Computed values

Compound  Symmetry  System  Method  Remark  Result  lab value
fluorite hafnium oxide  -  at 4 GPa  PBEsol  -  lowest zone-center optical phonon frequency (negative if imaginary) 252.7 cm^-1; relative permittivity ε_r (electronic contribution, averaged over directions) 5.221  HfO2 (phase not stated) at ambient pressure: electronic permittivity = 4 (from refractive index squared)
IrAgCdSn  P21  +0.8% biaxial strain in the (100) plane  PET-OMAD-S (machine-learned potential)  -  total energy per atom referenced to zero strain 1.285 meV atom⁻¹; avg. in-plane stress (+ = tension) 1.361 GPa  -
NiSi2Ti  Pmn21, No. 31  biaxially strained by +0.8% in the (001) plane  PBEsol  -  density of states within about 0.2 eV of the Fermi energy 0.375 states/eV per atom; total energy per atom referenced to zero strain 1.541 meV atom⁻¹; avg. in-plane stress (+ = tension) 2.583 GPa  -
ordered InTe0.25S0.75  -  sheet  HSEsol  doubtful  ionization energy 6.13 eV  -
AlAs2In2Sb  I-4m2, No. 119  biaxially strained by -3% in the (001) plane  PBE  -  unit-cell edge length a 4.241 angstrom; c lattice constant 19.08 angstrom; D_calc 5.112 g/cc; mean nearest-neighbour distance 2.609 angstrom; shortest bond length from As to its first coordination sphere 2.513 angstrom; longest As bond length in the first coordination shell 2.663 angstrom  -
Ge2Ho2Ni3  Pmma, No. 51  -  PBE  -  unit-cell edge length a 9.029 angstrom; lattice parameter b 3.985 angstrom; c lattice constant 6.661 angstrom  -
C49 titanium disilicide  -  +1.5% strain along the [010] axis, no transverse cell relaxation  LDA  -  density of states within about 0.2 eV of the Fermi energy 0.261 states/eV per atom  -
antimony telluride (Sb2Te3)  R-3m, No. 166  at 2 GPa  PBE+D3  -  lowest zone-center optical phonon frequency (negative if imaginary) 57.66 cm^-1  -
Sn2GeSiO8  P2/m  +1.5% biaxial strain in the (001) plane  HSE06@PBE  -  theoretical E_g (direct) 3.121 eV  -
BiHf2KO6  Pmm2, No. 25  uniaxial strain ε = -3% along [010]  SCAN  doubtful  hole effective mass (harmonic mean over directions) 1.717 m0  -
GdLiO4Si  Pnma, No. 62  -  PBE+U  -  largest single-site spin moment (m_max) 6.840 μ_B  -
PtNiTe2  R3m  -  LDA  -  atomic volume 20.4 Å³ per atom  -
chalcostibite copper antimony disulfide  Pnma, No. 62  biaxially strained by +1.6% in the (001) plane  PBE+D3(BJ)  -  hole effective mass (harmonic mean over directions) 2.342 m0  -
TiVSi4  F222  -2% biaxial strain in the (100) plane  PET-OMAD-S (machine-learned potential)  -  total energy per atom referenced to zero strain 13.58 meV atom⁻¹; avg. in-plane stress (+ = tension) -8.575 GPa  -
Al2InN3  Immm, No. 71  in the Sc2InN3 lattice  HSE03  -  theoretical E_g (direct) 2.139 eV  -
ordered Sn0.1Si0.4Ge0.5  I-4m2, No. 119  uniaxial strain ε = +1% along [110]  PBEsol  -  total energy per atom referenced to zero strain 0.648 meV atom⁻¹; uniaxial normal stress (compression negative) 0.977 GPa  -
CNNbZr  P4/mmm, No. 123  at 8 GPa  PBE  -  electronic density of states at the Fermi level N(E_F) 0.335 states/eV per atom; Fermi-surface average of v_F 8.190 10⁵ m/s  -
Ba2O3Sr  P-3m1, No. 164  at 2 GPa  PW91  -  theoretical E_gap 2.40 eV  -
AsBaNi2Sb  I4mm, No. 107  uniaxial strain ε = +4.5% along [001]  PBE  -  density of states within about 0.2 eV of the Fermi energy 0.735 states/eV per atom; total energy per atom referenced to zero strain 4.989 meV atom⁻¹; uniaxial normal stress (compression negative) 1.445 GPa  -
ordered Sn0.125Si0.875C  Cm, No. 8  -  MACE-MPA-0+D3(BJ) (machine-learned potential)  -  lowest zone-center optical phonon frequency (negative if imaginary) 128.4 cm^-1  -
In2N5Sc2Y  P-1, No. 2  -  PBE  -  theoretical E_gap 1.44 eV  -
MoN3TiV  P3m1, No. 156  at 6 GPa  PET-OMat-S (machine-learned potential)  -  atomic volume 9.3 Å³ per atom  -
S2SeTe3Zn6  P31m, No. 157  biaxially strained by +1.6% in the (0001) plane  PET-OMat-S (machine-learned potential)  -  lowest zone-center optical phonon frequency (negative if imaginary) 46.30 cm^-1  -
MoNbS4  P-3m1, No. 164  -  GFN1-xTB (tight binding)  doubtful: it relaxed to a cell whose proportions differ from the given one's by over 8%  atomic volume 17.0 Å³ per atom  -
ordered EuSe0.5Te0.5  R-3m, No. 166  (0001) plane strained biaxially by +1.6%, remaining dimensions unchanged  PBE  doubtful  density of states within about 0.2 eV of the Fermi energy 0.599 states/eV per atom; spin polarization ratio near the Fermi energy 87.73 %  -
AsGaMo6  Pm-3, No. 200  -  PBE  -  unit-cell edge length a 4.960 angstrom; D_calc 9.802 g/cc; mean nearest-neighbour distance 2.553 angstrom; shortest bond length from Mo to its first coordination sphere 2.480 angstrom; longest Mo bond length in the first coordination shell 3.037 angstrom  -
WVS3Te  P3m1  -  PBE+D3(BJ)  -  atomic volume 18.4 Å³ per atom  -
CdPbSSe  R3m  -2% biaxial strain in the (10-10) plane  rev-vdW-DF2  -  theoretical E_gap 0.52 eV  -
AgBr6CsInRb  F-43m, No. 216  -  r²SCAN  -  theoretical E_g (direct) 0.545 eV  -
AlCNbTi  P-6m2, No. 187  +3% strain along the [0001] axis, no transverse cell relaxation  RPBE  -  density of states within about 0.2 eV of the Fermi energy 0.350 states/eV per atom  -
GeSi11  Pmm2  +3% uniaxial strain along [010], other dimensions held  Tersoff (force field)  -  total energy per atom referenced to zero strain 9.776 meV atom⁻¹; uniaxial normal stress (compression negative) 5.073 GPa  -
Al2GaInO6  R3, No. 146  at 6 GPa  LAK  -  theoretical E_g (direct) 4.509 eV  -